Simulation summary

SiF<sub>3</sub>CH<sub>3</sub>(ads) → CH<sub>3</sub>(ads) + SiF<sub>3</sub>(ads) on Ir(111)
functional: harmonic transition-state theory on RPBE//rev-vdW-DF2
remark: a much lower path may exist; DFT didn't follow the whole path; the reactant is unbound in this method, so this means little
log10 of the rate constant of the forward reaction in s⁻¹ at 200 °C: -6.5
log10 of the rate constant of the forward reaction in s⁻¹ at 300 °C: -3.4
log10 of the rate constant of the forward reaction in s⁻¹ at 400 °C: -1.2

elementary step CCHCHCHC(C)CHC* + O* → CCHC(C)CHCCHC* + OH* on Ru(10-11)
functional: harmonic transition-state theory on rev-vdW-DF2
remark: this method missed its lab check on barriers
log10 of the forward rate constant in s⁻¹ at 200 °C, per site at unit coverages: -0.4
log10 of the forward rate constant in s⁻¹ at 300 °C, per site at unit coverages: 2.0
log10 of the forward rate constant in s⁻¹ at 400 °C, per site at unit coverages: 3.7
log10 of the backward rate constant in site⁻¹ s⁻¹ at 300 °C and unit coverages: 3.1

the reaction MoO2(NH3)Cl* → MoO2(HCl)(NH2)* on Mo/N-terminated β-Mo2N(001)
functional: harmonic transition-state theory on rev-vdW-DF2
remark: this method missed its lab check on barriers; only an estimate, as no saddle converged
log10 of the rate constant of the forward reaction in s⁻¹ at 200 °C: -2.4
log10 of the rate constant of the forward reaction in s⁻¹ at 300 °C: 0.4
log10 of the rate constant of the forward reaction in s⁻¹ at 400 °C: 2.4

C<sub>2</sub>H<sub>5</sub>_ads → CH<sub>3</sub>CH_ads + H_ads on aluminum-terminated Al<sub>3</sub>Ta(110)
functional: harmonic transition-state theory on rev-vdW-DF2
remark: this method missed its lab check on barriers
log10 of the rate constant of the forward reaction in s⁻¹ at 200 °C: -2.9
log10 of the rate constant of the forward reaction in s⁻¹ at 300 °C: -0.2
log10 of the rate constant of the forward reaction in s⁻¹ at 400 °C: 1.6
log10 of the backward rate constant in site⁻¹ s⁻¹ at 300 °C and unit coverages: 4.6

reaction CHC* → CH* + C* on Al/Sc-terminated Al3Sc(111) precovered with 13.8 N per nm², surface cell area 1.16 nm²
functional: harmonic transition-state theory on rev-vdW-DF2
remark: this method missed its lab check on clean surfaces' barriers; the surface itself rearranges; the layer rearranges into a lower form than its reference; the layer has a lower arrangement that the search missed; the barrier may be too high, as the path starts above the reactants' lowest state; counts from the reactant's rearranged layer; the top may be too high, as its layer is in a higher form than the reactant's; the layer is metastable
log10 of the rate constant of the forward reaction in s⁻¹ at 200 °C: -17.2
log10 of the rate constant of the forward reaction in s⁻¹ at 300 °C: -12.1
log10 of the rate constant of the forward reaction in s⁻¹ at 400 °C: -8.5

SiHCl<sub>2</sub>_ads → SiHCl_ads + Cl_ads on silicon-terminated Mo<sub>3</sub>Si(110)
functional: harmonic transition-state theory on rev-vdW-DF2
remark: this method missed its lab check on barriers
log10 of the rate constant of the forward reaction in s⁻¹ at 200 °C: 10.6
log10 of the rate constant of the forward reaction in s⁻¹ at 300 °C: 10.9
log10 of the rate constant of the forward reaction in s⁻¹ at 400 °C: 11.2
log10 of the backward rate constant in site⁻¹ s⁻¹ at 300 °C and unit coverages: 10.5

dissociation of adsorbed AlF<sub>2</sub> into adsorbed AlF and F on W(110)
functional: harmonic transition-state theory on optB88-vdW//rev-vdW-DF2
remark: the same calculation in rev-vdW-DF2 missed its lab check on barriers
log10 of the rate constant of the forward reaction in s⁻¹ at 200 °C: 7.4
log10 of the rate constant of the forward reaction in s⁻¹ at 300 °C: 8.3
log10 of the rate constant of the forward reaction in s⁻¹ at 400 °C: 9.0
log10 of the backward rate constant in site⁻¹ s⁻¹ at 300 °C and unit coverages: 10.5

surface reaction H<sub>2</sub>_ads → 2 H_ads at the Al/Ir-terminated (110) surface of IrAl
functional: harmonic transition-state theory on r2SCAN+rVV10//rev-vdW-DF2
remark: the same calculation in rev-vdW-DF2 missed its lab check on barriers; it probably has a faster way to split; the saddle is mainly another motion than the bond's breaking
log10 of the rate constant of the forward reaction in s⁻¹ at 200 °C: 11.0
log10 of the rate constant of the forward reaction in s⁻¹ at 300 °C: 11.0
log10 of the rate constant of the forward reaction in s⁻¹ at 400 °C: 11.1
log10 of the backward rate constant in site⁻¹ s⁻¹ at 300 °C and unit coverages: 0.7
log10 of the reactive sticking coefficient at 300 °C: -0.6

the reaction cyclo[C(CH3)(SiH3)CHCHCHCH]* → cyclo[C(CH3)(SiH2)CHCHCHCH]* + H* on Si-terminated PtSi(011) (axes b < a < c)
functional: harmonic transition-state theory on rev-vdW-DF2
remark: this method missed its lab check on barriers; the barrier may be too low, as DFT didn't follow the whole path
log10 of the rate constant of the forward reaction in s⁻¹ at 200 °C: 9.2
log10 of the rate constant of the forward reaction in s⁻¹ at 300 °C: 9.7
log10 of the rate constant of the forward reaction in s⁻¹ at 400 °C: 10.0
log10 of the backward rate constant in site⁻¹ s⁻¹ at 300 °C and unit coverages: -0.1
log10 of the reactive sticking coefficient at 300 °C: 0.0

CH<sub>3</sub>CH<sub>2</sub>CH<sub>2</sub>CH<sub>2</sub>(ads) → CH<sub>3</sub>CH<sub>2</sub>CH<sub>2</sub>CH(ads) + H(ads) on RhAl(110) with mixed Al/Rh termination
functional: harmonic transition-state theory on optB88-vdW//rev-vdW-DF2
remark: the same calculation in rev-vdW-DF2 missed its lab check on barriers
log10 of the rate constant of the forward reaction in s⁻¹ at 200 °C: 5.6
log10 of the rate constant of the forward reaction in s⁻¹ at 300 °C: 6.9
log10 of the rate constant of the forward reaction in s⁻¹ at 400 °C: 7.9
log10 of the backward rate constant in site⁻¹ s⁻¹ at 300 °C and unit coverages: 8.9

the reaction CH3NHCCH2* → CH2CNHCH2* + H* on Rh(111)
functional: harmonic transition-state theory on optB88-vdW//rev-vdW-DF2
remark: the same calculation in rev-vdW-DF2 missed its lab check on barriers
log10 of the rate constant of the forward reaction in s⁻¹ at 200 °C: 6.8
log10 of the rate constant of the forward reaction in s⁻¹ at 300 °C: 8.0
log10 of the rate constant of the forward reaction in s⁻¹ at 400 °C: 8.8
log10 of the backward rate constant in site⁻¹ s⁻¹ at 300 °C and unit coverages: 6.8

the reaction NH3* → NH2* + H* on Mo(110) precovered with 12.5 NH per nm², 1.12 nm² cell
functional: harmonic transition-state theory on RPBE//rev-vdW-DF2
log10 of the rate constant of the forward reaction in s⁻¹ at 200 °C: 3.2
log10 of the rate constant of the forward reaction in s⁻¹ at 300 °C: 4.9
log10 of the rate constant of the forward reaction in s⁻¹ at 400 °C: 6.1
log10 of the backward rate constant in site⁻¹ s⁻¹ at 300 °C and unit coverages: 2.7
log10 of the reactive sticking coefficient at 300 °C, neglecting site blocking by the layer: -12.5

conversion of Al(CH<sub>3</sub>CH(CH<sub>2</sub>)CH<sub>3</sub>)Cl(ad) to AlCl(ad) + CH<sub>3</sub>CH(CH<sub>2</sub>)CH<sub>3</sub>(ad) on the mixed Al/Co termination of CoAl(110)
functional: harmonic transition-state theory on RPBE//rev-vdW-DF2
log10 of the rate constant of the forward reaction in s⁻¹ at 200 °C: 6.3
log10 of the rate constant of the forward reaction in s⁻¹ at 300 °C: 7.3
log10 of the rate constant of the forward reaction in s⁻¹ at 400 °C: 8.0
log10 of the backward rate constant in site⁻¹ s⁻¹ at 300 °C and unit coverages: 6.3

CH<sub>3</sub>CH<sub>2</sub>C* dissociation to CH<sub>3</sub>CHC* + H* on Si-terminated IrSi(011) (cell axes ordered b < a < c)
functional: harmonic transition-state theory on optB88-vdW//rev-vdW-DF2
remark: the same calculation in rev-vdW-DF2 missed its lab check on barriers
log10 of the rate constant of the forward reaction in s⁻¹ at 200 °C: 2.6
log10 of the rate constant of the forward reaction in s⁻¹ at 300 °C: 4.4
log10 of the rate constant of the forward reaction in s⁻¹ at 400 °C: 5.7
log10 of the backward rate constant in site⁻¹ s⁻¹ at 300 °C and unit coverages: 3.8

reaction Ti(CH3CH(CH3)O)* → Ti(CH3C(CH3)O)* + H* on Al-terminated Al3Ti(110)
functional: harmonic transition-state theory on rev-vdW-DF2
remark: this method missed its lab check on barriers; the barrier may be too low, as DFT didn't follow the whole path
log10 of the rate constant of the forward reaction in s⁻¹ at 200 °C: 4.8
log10 of the rate constant of the forward reaction in s⁻¹ at 300 °C: 6.1
log10 of the rate constant of the forward reaction in s⁻¹ at 400 °C: 7.0
log10 of the backward rate constant in site⁻¹ s⁻¹ at 300 °C and unit coverages: 10.6

the reaction Nb(CH3)* → Nb* + CH3* on Si-terminated NbSi2(10-12)
functional: harmonic transition-state theory on RPBE//rev-vdW-DF2
remark: the saddle has no imaginary mode on a rigid slab; an earlier saddle may be higher; the saddle is mainly another motion than the bond's breaking
log10 of the rate constant of the forward reaction in s⁻¹ at 200 °C: 4.2
log10 of the rate constant of the forward reaction in s⁻¹ at 300 °C: 5.5
log10 of the rate constant of the forward reaction in s⁻¹ at 400 °C: 6.4

SiBrCl<sub>3</sub>(ads) → SiBrCl<sub>2</sub>(ads) + Cl(ads) on Si-terminated C54-phase TiSi<sub>2</sub>(111)
functional: harmonic transition-state theory on optB88-vdW//rev-vdW-DF2
remark: the same calculation in rev-vdW-DF2 missed its lab check on barriers
log10 of the rate constant of the forward reaction in s⁻¹ at 200 °C: 6.0
log10 of the rate constant of the forward reaction in s⁻¹ at 300 °C: 7.1
log10 of the rate constant of the forward reaction in s⁻¹ at 400 °C: 7.9
log10 of the backward rate constant in site⁻¹ s⁻¹ at 300 °C and unit coverages: 0.7
log10 of the reactive sticking coefficient at 300 °C: -5.2

reaction Ta((CH3)3CNH)(NH3)* → Ta((CH3)3CNH2)(NH2)* on N-terminated ε-TaN(10-11)
functional: harmonic transition-state theory on optB88-vdW//rev-vdW-DF2
remark: the same calculation in rev-vdW-DF2 missed its lab check on barriers
log10 of the rate constant of the forward reaction in s⁻¹ at 200 °C: 2.2
log10 of the rate constant of the forward reaction in s⁻¹ at 300 °C: 4.1
log10 of the rate constant of the forward reaction in s⁻¹ at 400 °C: 5.3
log10(k<sub>rev</sub>/s⁻¹) at 300 °C: 4.1

the reaction CH3CH* → CH3C* + H* on Si-terminated tetragonal WSi2(112)
functional: harmonic transition-state theory on rev-vdW-DF2
remark: this method missed its lab check on barriers; the surface itself rearranges
log10 of the rate constant of the forward reaction in s⁻¹ at 200 °C: 6.5
log10 of the rate constant of the forward reaction in s⁻¹ at 300 °C: 7.7
log10 of the rate constant of the forward reaction in s⁻¹ at 400 °C: 8.5

reaction H2O* + O* → 2 OH* on Ru/Si-terminated CsCl-type RuSi(110)
functional: harmonic transition-state theory on optB88-vdW//rev-vdW-DF2
remark: the same calculation in rev-vdW-DF2 missed its lab check on barriers
log10 of the forward rate constant in s⁻¹ at 200 °C, per site at unit coverages: 9.5
log10 of the forward rate constant in s⁻¹ at 300 °C, per site at unit coverages: 9.8
log10 of the forward rate constant in s⁻¹ at 400 °C, per site at unit coverages: 10.0
log10 of the backward rate constant in site⁻¹ s⁻¹ at 300 °C and unit coverages: 6.0

loss of one CH<sub>2</sub>C(CH)CH<sub>2</sub> ligand from Ru(CH<sub>2</sub>C(CH)CH<sub>2</sub>)(CO)<sub>3</sub>* to form Ru(CO)<sub>3</sub>* and CH<sub>2</sub>C(CH)CH<sub>2</sub>* on aluminum-terminated RuAl(100)
functional: harmonic transition-state theory on r2SCAN+rVV10//rev-vdW-DF2
remark: the same calculation in rev-vdW-DF2 missed its lab check on barriers
log10 of the rate constant of the forward reaction in s⁻¹ at 200 °C: 8.4
log10 of the rate constant of the forward reaction in s⁻¹ at 300 °C: 9.3
log10 of the rate constant of the forward reaction in s⁻¹ at 400 °C: 9.9
log10 of the backward rate constant in site⁻¹ s⁻¹ at 300 °C and unit coverages: 2.6

the reaction SiH3OC(CH3)(CHC(CH3)(O))* → SiH2OC(CH3)(CHC(CH3)(O))* + H* on Pt(111)
functional: harmonic transition-state theory on RPBE//rev-vdW-DF2
remark: a lower, chelated state may have been missed; it probably has a faster way to split; the saddle is mainly another motion than the bond's breaking; the reactant is unbound in this method, so this means little
log10 of the rate constant of the forward reaction in s⁻¹ at 200 °C: 11.9
log10 of the rate constant of the forward reaction in s⁻¹ at 300 °C: 11.9
log10 of the rate constant of the forward reaction in s⁻¹ at 400 °C: 12.0

reaction Si2H6* → 2 SiH3* on Si-terminated CoSi2(111) precovered with 1.8 PF3 per nm², surface cell area 1.12 nm²
functional: harmonic transition-state theory on optB88-vdW//rev-vdW-DF2
remark: the same calculation in rev-vdW-DF2 missed its lab check on clean surfaces' barriers
log10 of the rate constant of the forward reaction in s⁻¹ at 200 °C: 1.1
log10 of the rate constant of the forward reaction in s⁻¹ at 300 °C: 2.8
log10 of the rate constant of the forward reaction in s⁻¹ at 400 °C: 4.0
log10 of the backward rate constant in site⁻¹ s⁻¹ at 300 °C and unit coverages: -5.5
log10 of the reactive sticking coefficient at 300 °C, neglecting site blocking by the layer: -7.8

the reaction MoO2Br2* → MoOBr2* + O* on Si-terminated tetragonal MoSi2(112)
functional: harmonic transition-state theory on rev-vdW-DF2
remark: this method missed its lab check on barriers
log10 of the rate constant of the forward reaction in s⁻¹ at 200 °C: 9.8
log10 of the rate constant of the forward reaction in s⁻¹ at 300 °C: 10.3
log10 of the rate constant of the forward reaction in s⁻¹ at 400 °C: 10.7
log10 of the backward rate constant in site⁻¹ s⁻¹ at 300 °C and unit coverages: 5.5
log10 of the reactive sticking coefficient at 300 °C: 0.0

bond scission in CNH<sub>2</sub>* to give NH<sub>2</sub>* and C* on the RhSi(011) slab terminated by Si atoms (structure type MnP, bulk cell with b < a < c)
functional: harmonic transition-state theory on RPBE//rev-vdW-DF2
log10 of the rate constant of the forward reaction in s⁻¹ at 200 °C: -1.2
log10 of the rate constant of the forward reaction in s⁻¹ at 300 °C: 1.3
log10 of the rate constant of the forward reaction in s⁻¹ at 400 °C: 3.0
log10 of the backward rate constant in site⁻¹ s⁻¹ at 300 °C and unit coverages: -0.2

SiClCH3(a) → CH3(a) + SiCl(a) on the nickel (111) surface
functional: harmonic transition-state theory on RPBE//rev-vdW-DF2
log10 of the rate constant of the forward reaction in s⁻¹ at 200 °C: 3.2
log10 of the rate constant of the forward reaction in s⁻¹ at 300 °C: 4.7
log10 of the rate constant of the forward reaction in s⁻¹ at 400 °C: 5.8
log10 of the backward rate constant in site⁻¹ s⁻¹ at 300 °C and unit coverages: 7.3

the reaction CH3CH* → CH3* + CH* on Si-terminated TiSi(210) (axes b < c < a)
functional: harmonic transition-state theory on rev-vdW-DF2
remark: this method missed its lab check on barriers
log10 of the rate constant of the forward reaction in s⁻¹ at 200 °C: -3.5
log10 of the rate constant of the forward reaction in s⁻¹ at 300 °C: -0.4
log10 of the rate constant of the forward reaction in s⁻¹ at 400 °C: 1.8
log10 of the backward rate constant in site⁻¹ s⁻¹ at 300 °C and unit coverages: 3.5

the reaction P2* → 2 P* on Al-terminated γ-TiAl(110)
functional: harmonic transition-state theory on optB88-vdW//rev-vdW-DF2
remark: the same calculation in rev-vdW-DF2 missed its lab check on barriers
log10 of the rate constant of the forward reaction in s⁻¹ at 200 °C: 8.1
log10 of the rate constant of the forward reaction in s⁻¹ at 300 °C: 9.0
log10 of the rate constant of the forward reaction in s⁻¹ at 400 °C: 9.6
log10 of the backward rate constant in site⁻¹ s⁻¹ at 300 °C and unit coverages: 9.5

the reaction SiCl3OC(CH3)(CHC(CH3)(O))* → acac* + SiCl3* on Co/Si-terminated CoSi(100), acac: acetylacetonate
functional: harmonic transition-state theory on RPBE//rev-vdW-DF2
remark: a lower, chelated state may have been missed; only an estimate, as no saddle converged
log10 of the rate constant of the forward reaction in s⁻¹ at 200 °C: 5.1
log10 of the rate constant of the forward reaction in s⁻¹ at 300 °C: 6.5
log10 of the rate constant of the forward reaction in s⁻¹ at 400 °C: 7.6

the reaction Ni(CH2CHCH2)(Cp)* → Ni(cyclo[CCHCHCHCH])(CH2CHCH2)* + H* on Al/Ni-terminated NiAl(110) precovered with 0.6 Ni(Cp) per nm², 1.64 nm² cell
functional: harmonic transition-state theory on r2SCAN+rVV10//rev-vdW-DF2
remark: the same calculation in rev-vdW-DF2 missed its lab check on clean surfaces' barriers; DFT didn't follow the whole path
log10 of the rate constant of the forward reaction in s⁻¹ at 200 °C: 4.3
log10 of the rate constant of the forward reaction in s⁻¹ at 300 °C: 5.7
log10 of the rate constant of the forward reaction in s⁻¹ at 400 °C: 6.7
log10 of the backward rate constant in site⁻¹ s⁻¹ at 300 °C and unit coverages: -3.6
log10 of the reactive sticking coefficient at 300 °C, neglecting site blocking by the layer: -4.9

the reaction SiCl2CH2CHCH2* → CH2CHCH2* + SiCl2* on Ni-terminated δ-Ni2Si(100) (axes b < a < c)
functional: harmonic transition-state theory on optB88-vdW//rev-vdW-DF2
remark: the same calculation in rev-vdW-DF2 missed its lab check on barriers
log10 of the rate constant of the forward reaction in s⁻¹ at 200 °C: 2.4
log10 of the rate constant of the forward reaction in s⁻¹ at 300 °C: 4.2
log10 of the rate constant of the forward reaction in s⁻¹ at 400 °C: 5.4
log10 of the backward rate constant in site⁻¹ s⁻¹ at 300 °C and unit coverages: 6.5

CH<sub>3</sub>N_ads → CH<sub>2</sub>N_ads + H_ads on silicon-terminated NiSi<sub>2</sub>(111)
functional: harmonic transition-state theory on optB88-vdW//rev-vdW-DF2
remark: the same calculation in rev-vdW-DF2 missed its lab check on barriers
log10 of the rate constant of the forward reaction in s⁻¹ at 200 °C: 8.2
log10 of the rate constant of the forward reaction in s⁻¹ at 300 °C: 9.0
log10 of the rate constant of the forward reaction in s⁻¹ at 400 °C: 9.7
log10 of the backward rate constant in site⁻¹ s⁻¹ at 300 °C and unit coverages: 7.0